Formula  Space group  Case  Method  Result
NiPt5Cu4Ga2  #12  at 12 gigapascals  DFT-r2SCAN  near-Fermi-level density of states (DOS, window half-width ≈ 0.4 eV) 0.378 states/eV per atom
BaHfAu2Ga2  P-6m2  -  PET-OMat-S (machine-learned potential)  minimum optical phonon frequency ω_min at the Γ point (imaginary modes negative) 53.50 cm^-1